Simulation summary

binary-encounter-Bethe (BEB) theory on G0W0 levels//ωB97X-D3(BJ) run on gaseous ZnCl(NMe2), name: chloro(dimethylamido)zinc (remark: not checked against measurements) finished: total electron-impact ionization cross section at 10 eV = 0.260 Å², total electron-impact ionization cross section at 12 eV = 0.672 Å², total electron-impact ionization cross section at 15 eV = 2.17 Å², total electron-impact ionization cross section at 20 eV = 5.23 Å², total electron-impact ionization cross section at 30 eV = 9.71 Å², total electron-impact ionization cross section at 50 eV = 13.5 Å²
binary-encounter-Bethe (BEB) theory on G0W0 levels//ωB97X-D3(BJ) run on gaseous CrCl, name: chromium monochloride (remark: not checked against measurements) finished: total electron-impact ionization cross section at 10 eV = 0.248 Å², total electron-impact ionization cross section at 12 eV = 1.00 Å², total electron-impact ionization cross section at 15 eV = 2.46 Å², total electron-impact ionization cross section at 20 eV = 4.32 Å², total electron-impact ionization cross section at 30 eV = 6.56 Å², total electron-impact ionization cross section at 50 eV = 8.20 Å²
binary-encounter-Bethe (BEB) theory on G0W0 levels//ωB97X-D3(BJ) run on gaseous SeHPh, name: hydrido(phenyl)selenium (remark: not checked against measurements) finished: total electron-impact ionization cross section at 10 eV = 0.556 Å², total electron-impact ionization cross section at 12 eV = 1.65 Å², total electron-impact ionization cross section at 15 eV = 3.95 Å², total electron-impact ionization cross section at 20 eV = 8.09 Å², total electron-impact ionization cross section at 30 eV = 13.8 Å², total electron-impact ionization cross section at 50 eV = 18.1 Å²
binary-encounter-Bethe (BEB) theory on G0W0 levels//ωB97X-D3(BJ) run on gaseous MoOCl(OiPr), name: chloro(isopropoxo)oxomolybdenum (remark: not checked against measurements) finished: total electron-impact ionization cross section at 10 eV = 0.155 Å², total electron-impact ionization cross section at 12 eV = 0.596 Å², total electron-impact ionization cross section at 15 eV = 2.57 Å², total electron-impact ionization cross section at 20 eV = 6.95 Å², total electron-impact ionization cross section at 30 eV = 13.2 Å², total electron-impact ionization cross section at 50 eV = 18.5 Å²
binary-encounter-Bethe (BEB) theory on G0W0 levels//ωB97X-D3(BJ) run on gaseous Mo(NtBu)F2, name: (tert-butylimido)difluoromolybdenum (remark: not checked against measurements) finished: total electron-impact ionization cross section at 10 eV = 0.151 Å², total electron-impact ionization cross section at 12 eV = 0.637 Å², total electron-impact ionization cross section at 15 eV = 2.14 Å², total electron-impact ionization cross section at 20 eV = 6.47 Å², total electron-impact ionization cross section at 30 eV = 12.9 Å², total electron-impact ionization cross section at 50 eV = 18.6 Å²
binary-encounter-Bethe (BEB) theory on G0W0 levels//ωB97X-D3(BJ) run on gaseous PMe2(NCO), name: (isocyanato)dimethylphosphine (remark: not checked against measurements) finished: total electron-impact ionization cross section at 10 eV = 0.154 Å², total electron-impact ionization cross section at 12 eV = 0.606 Å², total electron-impact ionization cross section at 15 eV = 1.75 Å², total electron-impact ionization cross section at 20 eV = 4.83 Å², total electron-impact ionization cross section at 30 eV = 9.49 Å², total electron-impact ionization cross section at 50 eV = 13.4 Å²
binary-encounter-Bethe (BEB) theory on G0W0 levels//ωB97X-D3(BJ) run on gaseous ZnMe(OMe), name: methoxo(methyl)zinc (remark: not checked against measurements) finished: total electron-impact ionization cross section at 10 eV = 0.0199 Å², total electron-impact ionization cross section at 12 eV = 0.461 Å², total electron-impact ionization cross section at 15 eV = 1.40 Å², total electron-impact ionization cross section at 20 eV = 3.60 Å², total electron-impact ionization cross section at 30 eV = 6.92 Å², total electron-impact ionization cross section at 50 eV = 9.95 Å²
binary-encounter-Bethe (BEB) theory on G0W0 levels//ωB97X-D3(BJ) run on gaseous Se(iPr)Cl, name: chloro(isopropyl)selenium (remark: not checked against measurements) finished: total electron-impact ionization cross section at 10 eV = 0.313 Å², total electron-impact ionization cross section at 12 eV = 0.937 Å², total electron-impact ionization cross section at 15 eV = 2.90 Å², total electron-impact ionization cross section at 20 eV = 6.83 Å², total electron-impact ionization cross section at 30 eV = 12.2 Å², total electron-impact ionization cross section at 50 eV = 16.2 Å²
binary-encounter-Bethe (BEB) theory on G0W0 levels//ωB97X-D3(BJ) run on gaseous PH2(OiPr), name: isopropoxyphosphine (remark: not checked against measurements) finished: total electron-impact ionization cross section at 10 eV = 0.0219 Å², total electron-impact ionization cross section at 12 eV = 0.477 Å², total electron-impact ionization cross section at 15 eV = 1.83 Å², total electron-impact ionization cross section at 20 eV = 5.04 Å², total electron-impact ionization cross section at 30 eV = 9.85 Å², total electron-impact ionization cross section at 50 eV = 13.7 Å²
binary-encounter-Bethe (BEB) theory on G0W0 levels//ωB97X-D3(BJ) run on gaseous WF4, name: tungsten tetrafluoride (remark: not checked against measurements) finished: total electron-impact ionization cross section at 10 eV = 0.0497 Å², total electron-impact ionization cross section at 12 eV = 0.309 Å², total electron-impact ionization cross section at 15 eV = 0.662 Å², total electron-impact ionization cross section at 20 eV = 1.91 Å², total electron-impact ionization cross section at 30 eV = 4.62 Å², total electron-impact ionization cross section at 50 eV = 7.36 Å²
binary-encounter-Bethe (BEB) theory on G0W0 levels//ωB97X-D3(BJ) run on gaseous Co(CO)3(NO), name: tricarbonyl(nitrosyl)cobalt (remark: not checked against measurements; spin-contaminated) finished: total electron-impact ionization cross section at 10 eV = 0.274 Å², total electron-impact ionization cross section at 12 eV = 0.829 Å², total electron-impact ionization cross section at 15 eV = 1.60 Å², total electron-impact ionization cross section at 20 eV = 3.92 Å², total electron-impact ionization cross section at 30 eV = 8.59 Å², total electron-impact ionization cross section at 50 eV = 13.3 Å²
binary-encounter-Bethe (BEB) theory on G0W0 levels//ωB97X-D3(BJ) run on gaseous SiEt2, name: diethylsilicon (remark: not checked against measurements) finished: total electron-impact ionization cross section at 10 eV = 0.556 Å², total electron-impact ionization cross section at 12 eV = 1.34 Å², total electron-impact ionization cross section at 15 eV = 3.15 Å², total electron-impact ionization cross section at 20 eV = 7.03 Å², total electron-impact ionization cross section at 30 eV = 12.3 Å², total electron-impact ionization cross section at 50 eV = 16.0 Å²
binary-encounter-Bethe (BEB) theory on G0W0 levels//ωB97X-D3(BJ) run on gaseous SnCl3(acac), name: (acetylacetonato)trichlorotin (remark: not checked against measurements) finished: total electron-impact ionization cross section at 10 eV = 0.00820 Å², total electron-impact ionization cross section at 12 eV = 0.621 Å², total electron-impact ionization cross section at 15 eV = 3.71 Å², total electron-impact ionization cross section at 20 eV = 10.1 Å², total electron-impact ionization cross section at 30 eV = 19.3 Å², total electron-impact ionization cross section at 50 eV = 26.9 Å²
binary-encounter-Bethe (BEB) theory on G0W0 levels//ωB97X-D3(BJ) run on gaseous Hf(NMe2)3(OMe), name: tris(dimethylamido)(methoxo)hafnium (remark: not checked against measurements) finished: total electron-impact ionization cross section at 10 eV = 1.07 Å², total electron-impact ionization cross section at 12 eV = 2.71 Å², total electron-impact ionization cross section at 15 eV = 6.15 Å², total electron-impact ionization cross section at 20 eV = 14.2 Å², total electron-impact ionization cross section at 30 eV = 25.5 Å², total electron-impact ionization cross section at 50 eV = 34.6 Å²
binary-encounter-Bethe (BEB) theory on G0W0 levels//ωB97X-D3(BJ) run on gaseous Rh(O2CH)2, name: bis(formato)rhodium (remark: not checked against measurements) finished: total electron-impact ionization cross section at 10 eV = 0.0122 Å², total electron-impact ionization cross section at 12 eV = 0.456 Å², total electron-impact ionization cross section at 15 eV = 1.98 Å², total electron-impact ionization cross section at 20 eV = 4.95 Å², total electron-impact ionization cross section at 30 eV = 9.72 Å², total electron-impact ionization cross section at 50 eV = 14.2 Å²
binary-encounter-Bethe (BEB) theory on G0W0 levels//ωB97X-D3(BJ) run on gaseous BMe3(NH3), name: amminetrimethylboron (remark: not checked against measurements) finished: total electron-impact ionization cross section at 10 eV = 0.0256 Å², total electron-impact ionization cross section at 12 eV = 0.610 Å², total electron-impact ionization cross section at 15 eV = 2.50 Å², total electron-impact ionization cross section at 20 eV = 6.12 Å², total electron-impact ionization cross section at 30 eV = 11.3 Å², total electron-impact ionization cross section at 50 eV = 15.3 Å²
binary-encounter-Bethe (BEB) theory on G0W0 levels//ωB97X-D3(BJ) run on gaseous SiFI3, name: fluorotriiodosilane (remark: not checked against measurements) finished: total electron-impact ionization cross section at 10 eV = 0.0297 Å², total electron-impact ionization cross section at 12 eV = 1.71 Å², total electron-impact ionization cross section at 15 eV = 5.22 Å², total electron-impact ionization cross section at 20 eV = 10.0 Å², total electron-impact ionization cross section at 30 eV = 15.8 Å², total electron-impact ionization cross section at 50 eV = 19.3 Å²
binary-encounter-Bethe (BEB) theory on G0W0 levels//ωB97X-D3(BJ) run on gaseous LaCl2(NEtMe), name: dichloro(ethylmethylamido)lanthanum (remark: not checked against measurements) finished: total electron-impact ionization cross section at 10 eV = 0.252 Å², total electron-impact ionization cross section at 12 eV = 1.39 Å², total electron-impact ionization cross section at 15 eV = 4.67 Å², total electron-impact ionization cross section at 20 eV = 10.2 Å², total electron-impact ionization cross section at 30 eV = 17.5 Å², total electron-impact ionization cross section at 50 eV = 23.4 Å²
binary-encounter-Bethe (BEB) theory on Hartree-Fock orbitals with an ωB97M-V threshold run on gaseous ZrMeCl, name: chloro(methyl)zirconium (remark: not checked against measurements; its ionization threshold is unsure; a ground state's spin is unsure) finished: total electron-impact ionization cross section at 10 eV = 0.989 Å², total electron-impact ionization cross section at 12 eV = 1.73 Å²
binary-encounter-Bethe (BEB) theory on Hartree-Fock orbitals with an ωB97M-V threshold run on gaseous TaF2, name: tantalum difluoride (remark: not checked against measurements; a ground state's spin is unsure) finished: total electron-impact ionization cross section at 10 eV = 0.359 Å², total electron-impact ionization cross section at 12 eV = 0.919 Å², total electron-impact ionization cross section at 15 eV = 1.62 Å²
binary-encounter-Bethe (BEB) theory on G0W0 levels//ωB97X-D3(BJ) run on gaseous GeEt4, name: tetraethylgermane (remark: not checked against measurements) finished: total electron-impact ionization cross section at 10 eV = 0.124 Å², total electron-impact ionization cross section at 12 eV = 1.03 Å², total electron-impact ionization cross section at 15 eV = 4.01 Å², total electron-impact ionization cross section at 20 eV = 10.7 Å², total electron-impact ionization cross section at 30 eV = 20.3 Å², total electron-impact ionization cross section at 50 eV = 27.5 Å²
binary-encounter-Bethe (BEB) theory on G0W0 levels//ωB97X-D3(BJ) run on gaseous Mg(OH)(OEt), name: ethoxo(hydroxo)magnesium (remark: not checked against measurements) finished: total electron-impact ionization cross section at 10 eV = 0.0354 Å², total electron-impact ionization cross section at 12 eV = 0.581 Å², total electron-impact ionization cross section at 15 eV = 1.91 Å², total electron-impact ionization cross section at 20 eV = 4.65 Å², total electron-impact ionization cross section at 30 eV = 8.55 Å², total electron-impact ionization cross section at 50 eV = 11.9 Å²
binary-encounter-Bethe (BEB) theory on G0W0 levels//ωB97X-D3(BJ) run on gaseous InMe2(OH), name: hydroxodimethylindium (remark: not checked against measurements) finished: total electron-impact ionization cross section at 10 eV = 0.0320 Å², total electron-impact ionization cross section at 12 eV = 0.558 Å², total electron-impact ionization cross section at 15 eV = 1.80 Å², total electron-impact ionization cross section at 20 eV = 4.63 Å², total electron-impact ionization cross section at 30 eV = 8.60 Å², total electron-impact ionization cross section at 50 eV = 12.1 Å²
binary-encounter-Bethe (BEB) theory on G0W0 levels//ωB97X-D3(BJ) run on gaseous SeH(NHMe), name: hydrido(methylamido)selenium (remark: not checked against measurements) finished: total electron-impact ionization cross section at 10 eV = 0.216 Å², total electron-impact ionization cross section at 12 eV = 0.906 Å², total electron-impact ionization cross section at 15 eV = 2.16 Å², total electron-impact ionization cross section at 20 eV = 4.53 Å², total electron-impact ionization cross section at 30 eV = 7.73 Å², total electron-impact ionization cross section at 50 eV = 10.1 Å²